First-principles data

GGA-PBEsol gives the (11-20) NaBiSSe surface [R3m, No. 160] (8.2 Å film) an electron affinity of 3.18 eV. GGA-PBE gives the (10-10) surface of 2H-SiC [P63mc] (10.6 Å film, hydrogen-capped) an ionization energy of 4.97 eV. GGA-PBEsol gives a neutral C monovacancy (v_C) (next to 4 Ta and 2 V) in vanadium tantalum carbide (VTaC2) [P4/mmm, No. 123] (32-atom cell) an average displacement of first-nearest-neighbor atoms away from the defect site of 0.093 Å and a largest displacement of a host atom of 0.134 Å. revTPSS gives hafnium zirconium boride (HfZrB4) [Immm, No. 71] (remark: doubtful: it includes the strain energy of another functional's geometry) a formation energy referenced to the P6/mmm phases of HfB2 and ZrB2 of 1.071 meV per atom. GGA-PBE gives hexagonal sodium antimonide [P6_3/mmc, No. 194] a calculated direct band gap of 0.399 eV. As measured, Na3Sb (P63/mmc) has a band gap of 1.1 eV (α). GGA-PBE predicts that intermetallic PdPb2 [I4/mcm, No. 140] has a density of states within about 0.4 eV of the Fermi energy of 0.477 states/eV per atom. MACE-MPA-0+D3(BJ) (machine-learned potential) gives the (100) surface of K2HgO2 [I4/mmm] (7.8 Å film) a surface formation energy of 0.55 J m-2. SCAN predicts that a neutral Si monovacancy (V_Si) (next to 1 Mo, 5 Si and 4 W) in W3MoGeSi7 [Amm2, No. 38] (24-atom cell, from the pure elements) (remark: doubtful: it includes the strain energy of another functional's geometry) has a defect formation energy of 3.06 eV. GGA-PBEsol gives InGa6As2Sb5 [R3m, No. 160] a density of states within about 0.4 eV of the Fermi energy of 0.050 states/eV per atom. HSE06@PBE predicts that HSnPO3 [Cc, No. 9] has a calculated direct band gap of 4.556 eV. LDA gives MnP-type nickel germanide (remark: doubtful: it includes the strain energy of another functional's geometry) a ΔHf of -0.39 eV per atom. GGA-PBE gives galena (PbS) [Fm-3m] a bulk modulus of 52 GPa. Measurements on it find a bulk modulus of 62 GPa (cubic, polycrystal, 293 K).